Computed values

Compound  Space group  Case  Method  Remark  Result
non-crystalline In–Ga–Zn oxide with [In]:[Ga]:[Zn] = 5:1:6  -  Zn atom (bonded to 4 O; 2.91 Å from the defect) at interstitial H (charge -1; as H on metal; nearest metals In at 2.1 Å, In at 2.2 Å, In at 2.2 Å, In at 2.9 Å and Zn at 2.9 Å)  r²SCAN  not checked against measurements; a learned potential made the glass; usually not the lowest form at this charge; without the cell's charged background, about 0.2 eV higher per unit of positive charge; with the core hole its sign may differ  Zn 1s BE shift (initial state only) vs. mean Zn BE of the defect-free film 0.25 eV; Zn 1s binding energy shift in the initial-state approximation, relative to the same atom without the defect 0.09 eV
gaseous tetrakis(diethylamido)hafnium (Hf(NEt2)4)  -  Hf atom (bonded to 4 N), free gas-phase molecule  r²SCAN+rVV10  -  d_min(Hf–N) 2.04 Å; d_max(Hf–N) 2.05 Å
CoSi2  Fm-3m  suspended (110)-oriented film, 0.75 nm in thickness,, 4-atomic-layer slab, ordered H adsorption on the top side at a coverage of 5 × 10¹⁴ atoms/cm², conduction along [1-10] at 300 K  PBEsol on rescaled r²SCAN geometries  not checked against measurements  Sharvin conductance per width GSh/W at a Fermi-level offset of -0.2 eV 6.23 G₀/nm; Sharvin conductance per width GSh/W at a Fermi-level offset of -0.1 eV 6.93 G₀/nm; Sharvin conductance per width GSh/W at a Fermi-level offset of +0.1 eV 6.09 G₀/nm; Sharvin conductance per width GSh/W at a Fermi-level offset of +0.2 eV 4.53 G₀/nm
the aqueous oxidation of the In-P bond of In(OH)2(H2O)-PH2 (a cluster model of InP) by H2O2  -  3 further explicit waters, etchant at 1 mol/L, multistep oxidation  LC-ωPBE-D3(BJ)/SMD//B3LYP-D4  this method missed its lab check; the metal has fewer neighbors than in many solids, so may react far more easily than its film; the metal may hold too few waters; ωB97M-V's barriers on metals are below measured ones  ΔG‡ at 25 °C (maximum rise in G from the reactants or any prior minimum) 145.0 kJ/mol; log10 of the reaction rate per bond in 1/s from the Eyring equation at 25 °C with 1 M etchant -12.6
substrate-free alpha-Al2O3 film (R-3c corundum) with (10-10) orientation and 8 layers of cations  -  indexed on a 4.8 × 4.8 × 13.0 Å cell, 2×1 cell, bare, doped with 2 Mg for Al and 1 O vacancy per 123 Å² cell, dopants in the middle layers  LDA on r²SCAN+rVV10 geometries  not checked against measurements  solution energy (taking up rock-salt MgO and giving off corundum) 0.858 eV per Mg; magnitude of the doping-induced change in the vacuum-level step 0.08 eV
amorphous SiOₓ with x = 1.5 (modelled as Si44O66)  -  reaction Si-O + H2O → Si-OH + H-O of one molecule with one Si-O bond, at one 1.64 Å bond picked as typical, with the attacked Si bonded to 4 O, and the leaving O to 2 Si at an angle of 124° to the bond  rev-vdW-DF2 on r²SCAN+rVV10 geometries  barely checked against measurements; the glass is a bond-switching model; probably about 0.2 eV too low, to judge by coupled cluster on molecules; the highest of 2 saddles; a higher saddle may lie on the way  saddle-point energy (isolated molecule + pristine glass taken as zero) 1.52 eV; ΔE‡ relative to the molecule's lowest minimum beside the bond 2.11 eV
gas-phase dissociative electron attachment e⁻ + Sn(O)Me → SnMe + O⁻  -  -  r²SCAN-D4//ωB97X-D3(BJ)  not checked against measurements  reaction threshold energy from thermochemistry at 0 K 2.46 eV
amorphous indium zinc oxide with an atomic In:Zn ratio of 1:1  -  O atom (bonded to 2 In and 2 Zn; to 3 In and 1 Zn without the defect; 2.37 Å from the defect) at an O vacancy holding one H (charge +1; as H on metal; the missing O was bonded to 1 In and 3 Zn; nearest metals Zn at 1.9 Å, Zn at 2.0 Å, Zn at 2.1 Å, Zn at 2.7 Å and In at 3.0 Å)  r²SCAN  such values missed their lab check; a learned potential made the glass; includes a lasting rearrangement of the glass  C_Q(¹⁷O) -2.16 MHz; EFG tensor asymmetry 0.80
Si(nPr)Cl3 adsorbed on amorphous SiO2 with 4.1 F per nm²  -  coverage 0.69 per nm², intact  RPBE-D3//r²SCAN+rVV10  not checked against measurements; one small patch, and a learned potential made the glass; the surface is metastable, as it has a lower form  Ead (negative values indicate attraction to the surface) -0.55 eV
clean TiN (100) facet  -  reaction Mo(NtBu)2(NMe2)2 → Mo(NtBu)2(NMe2)* + NMe2* (Mo(NtBu)2(NMe2)2 = bis(tert-butylimido)bis(dimethylamido)molybdenum) at a full inhibitor layer of acetylacetone (enol) (bound by Hacac → C5H7O2* + ½ H2; 3.4 per nm²), supercell area 1.78 nm², p_gas = 10 Pa  transition-state theory on optB88-vdW//r²SCAN+rVV10  not checked against measurements; from a constrained structure, not a true saddle; its electronic state is in doubt; the final products' energy is unknown; with estimated vibrations  common logarithm of the net per-site reaction rate in s⁻¹ at 150 °C, competition from other reactions ignored -46.0; common logarithm of the net per-site reaction rate in s⁻¹ at 250 °C, competition from other reactions ignored -38.6; common logarithm of the net per-site reaction rate in s⁻¹ at 350 °C, competition from other reactions ignored -33.6
amorphous WO3 with 4.1 OH per nm² (a model of tungsten's native oxide)  -  reaction O-H* + Ru(C6H6)(chd) → O-Ru(C6H6)(chd·H)* (Ru(C6H6)(chd) = (benzene)(1,3-cyclohexadiene)ruthenium), 1.46 nm² cell  r²SCAN+rVV10  this method missed its lab check on barriers; a lower path may exist; one patch of a glass that a learned potential made; the saddle may be that of another motion  reaction barrier from the adsorbed state 0.33 eV; TS energy relative to separated reactants -0.66 eV
gas-phase ligand exchange Hf(N(CH3)2)4 + AlH3 → HfH(N(CH3)2)3 + AlH2(N(CH3)2)  -  -  PW6B95-D3(BJ)//ωB97X-D3(BJ)  not checked against measurements  reaction enthalpy ΔHr (298 K) -6.4 kJ/mol
amorphous InGaZnO4 (cooled at 270 K/ps)  -  O atom (bonded to 1 In, 1 Ga and 1 Zn; 3.12 Å from the defect) at interstitial H (charge +1; as a hydroxyl; nearest metals Ga at 2.4 Å, Zn at 2.4 Å, Zn at 2.6 Å, Zn at 2.9 Å and Zn at 3.2 Å)  r²SCAN  such values missed their lab check; a learned potential made the glass  C_Q(¹⁷O) -5.35 MHz; EFG tensor asymmetry 0.84
gaseous MoOBr⁻  -  triplet, anion of: bromooxomolybdenum  ωB97M-V//ωB97X-D3(BJ)  a ground state's spin is unsure  Eel(quintet) − Eel(triplet) 0.07 eV
polar Pca2₁ Hf0.5Zr0.5O2 with anion-site N at 3.12% and charge-compensating O vacancies at 1.56% of the O sites  -  one Hf16Zr16O61N2 quasi-random supercell as a single-domain (001) film, equibiaxial strain of 0%, Voigt axes set with 1 on the long axis and 3 on the polarization vector counted from the fluorite structure  r²SCAN+rVV10  not checked against measurements  piezoelectric constant e33 -1.16 C m⁻²; piezoelectric constant e31 -1.31 C m⁻²; piezoelectric constant e32 -1.45 C m⁻²; piezoelectric constant e15 -0.17 C m⁻²; piezoelectric constant e24 0.66 C m⁻²
gaseous Zr2(acac)2(OiPr)6 in the saturated vapor over solid Zr2(acac)2(OiPr)6  -  molecular solid, space group: P-1, formula units per primitive cell: 1  PBE0-D4//rev-vdW-DF2  the same calculation in rev-vdW-DF2 missed its lab check on differences between like compounds; melting and decomposition are ignored; this method overstates metal-organics' vapor pressures, on average over tenfold; the volume may be wrong, to judge by measurements  mole fraction x at the 1 Torr vapor-pressure temperature 1
reaction Si(OH)3-OSiH3 + CH3COOH (aq, Si-O cleavage, SiO2 cluster model)  -  plus 3 explicit H2O, etchant conc. 1 M, proceeding associatively  ωB97M-V/C-PCM//B3LYP-D4  this method missed its lab check  ΔG‡ at 25 °C (maximum rise in G from the reactants or any prior minimum) 88.0 kJ/mol; log10 of the reaction rate per bond in 1/s from the Eyring equation at 25 °C with 1 M etchant -2.6
polar orthorhombic (Pca21) Hf0.5Zr0.5O2 with Al on 6.25% of the cation sites and compensating vacancies on 1.56% of the O sites  -  clamped to the polar phase's (001) plane at -2% biaxial strain, in its own lowest orientation, one quasi-random Hf15Zr15Al2O63 cell  HSE06 on r²SCAN+rVV10 geometries  not checked against measurements  HOMO energy relative to the polar Pca2_1 film, anion-aligned -0.10 eV; CBO with respect to the polar Pca21 film, aligned at the anions -0.21 eV
(Al, Gd)-codoped HfO2 in the antipolar Pbca structure (3.12% and 3.12% cation substitution, respectively, with compensating vacancies at 1.56% of O sites)  -  stress-free, Hf30AlGdO63 SQS supercell, one configuration  LDA  not checked against measurements  smallest pseudocubic lattice constant 4.955 Å; intermediate pseudocubic lattice parameter 5.013 Å; maximum pseudocubic lattice parameter 5.172 Å
gaseous trifluoroiodomethane (CF3I)  -  C atom (bonded to 3 F and I), free gas-phase molecule  r²SCAN on r²SCAN+rVV10 geometries  -  ground-state q_Bader(C) 1.84 e; atoms-in-molecules (AIM) charge on C with the core vacancy present and its charge counted 0.95 e
amorphous indium gallium oxide with an atomic In:Ga ratio of 3:1  -  O atom (of a hydroxyl; neighbours In at 2.15 Å (which has 6 O), In at 2.27 Å (5 O); H at 0.967 Å; 0.97 Å from the defect) at interstitial H (charge -1; as a hydroxyl; nearest metals In at 2.5 Å, In at 2.7 Å, In at 2.7 Å, In at 2.7 Å and In at 2.8 Å)  HSE06 on r²SCAN geometries  such values missed their lab check; a learned potential made the glass; it may ionize in a larger cell; metals trap two of the electrons, and in HSE06 such forms are almost never as stable as charge +1; the sign means little, as η is near 1  C_Q(¹⁷O) -5.86 MHz; EFG tensor asymmetry 0.96
TS2 (B–O hydrolysis assisted by H3PO4, B2O3 model cluster B(OH)2-OB(OH)2, aqueous phase)  -  3 further explicit waters, etchant at 1 mol/L, associative path; at this point: B-O breaks and 2 H transfers  B3LYP-D4/C-PCM  -  B-O bond distance (bond to the leaving group) 1.576 Å; abs(ν_imag) 683 cm⁻¹
the reaction BF* → B* + F* on Mo(321) precovered with 23.4 B per nm²  -  1.11 nm² cell  harmonic transition-state theory on rev-vdW-DF2  this method missed its lab check on clean surfaces' barriers; the surface itself rearranges; the layer rearranges into a lower form than its reference; the layer has a lower arrangement that the search missed  log10 kb (s⁻¹ per site, unit coverages) at 300 °C 7.7
Ir  Fm-3m  Al randomly substituted for Ir, concentration of 12.0 per 100 host sites  r²SCAN on PBEsol geometries  -  N(EF) 0.79 states/(eV atom)
4H-SiC  -  Co_Si, 4H polytype, charge -1, spin 2, on the hexagonal site of Si, about Cs symmetry, nucleus: C with 4 Si at 1.88 to 1.89 Å, 4.75 Å from the atom with the most spin, mean of 3 alike  r²SCAN on HSE06 geometries  the ground state is unsure; in a test radical the isotropic part was over 25% off the all-electron value  A_iso(¹³C) 3.64 MHz; ¹³C anisotropic hyperfine parameter b (A∥ = a + 2b) 0.67 MHz
the gas-phase dissociative ionization e⁻ + SiH2(OEt)2 → SiH2(OEt)⁺ + OEt + 2 e⁻  -  -  B2GP-PLYP-D3(BJ)//ωB97X-D3(BJ)  not checked against measurements; a structure keeps a stray imaginary mode  reaction threshold energy from thermochemistry at 0 K 11.82 eV
N-terminated ε-TaN(10-11) with an adsorbed layer of NO  -  cell cross-section 1.12 nm^2  rev-vdW-DF2  the surface itself rearranges  surface work function at 5.4 adsorbates/nm² 6.11 eV; Δq_Bader per adsorbate (mean, negative for electron gain) at 5.4 nm⁻² -1.41 e
Cu2O(100) with 5.6×10¹⁴ cm⁻² bridging OH (copper native oxide model)  -  reaction O-H* + Hf(NMe2)4 → O-Hf(NMe2)3* + HNMe2 (Hf(NMe2)4 = tetrakis(dimethylamido)hafnium) at a full inhibitor layer of ethanol (bound by EtOH + OH* → C2H5O* + H2O; 5.6 per nm²), less one molecule per cell,, simulation cell cross-section 1.43 nm²  r²SCAN+rVV10  not checked against measurements  TS energy relative to separated reactants 0.25 eV; reaction barrier from the adsorbed state 0.93 eV; reaction energy from the separated reactants to the adsorbed products -0.39 eV; overall reaction energy, separated reactants to separated products -0.38 eV
NiAs-type PbPt  -  geometry optimized at the r²SCAN level  r²SCAN  -  specific Sharvin conductance, (0001) plane 0.588 ×10¹⁵ S/m²; specific Sharvin conductance, (10-10) plane 0.818 ×10¹⁵ S/m²; specific Sharvin conductance, (11-20) plane 0.812 ×10¹⁵ S/m²; specific Sharvin conductance, (10-11) plane 0.739 ×10¹⁵ S/m²
dissociative electron capture by gaseous ZrF(OH)2 to form the ZrF(OH)⁻ anion and neutral OH  -  -  CCSD(T)//ωB97X-D3(BJ)  not checked against measurements  reaction threshold energy from thermochemistry at 0 K 4.85 eV
Mo2N  I41/amd  W_i  r²SCAN  not checked against measurements; the host's order may not be its lowest; the perfect host can distort, which makes this less sure; a lower, rearranged form of the interstitial may be missing; it pushes an atom of Mo off its site  solution energy of W relative to bulk W 6.97 eV
Au  Fm-3m  suspended (111)-oriented film, 3.1 nm in thickness,, conduction along [10-1] at 300 K, 13 atomic planes thick  r²SCAN  not checked against measurements  width-normalised Sharvin conductance GSh/W 35.9 G₀/nm; area-specific ballistic conductance G_bal/A 0.898 ×10¹⁵ S/m²; bulk-normalized ballistic conductance per area 0.996; fraction of bulk conductivity at the same constant scattering time 0.952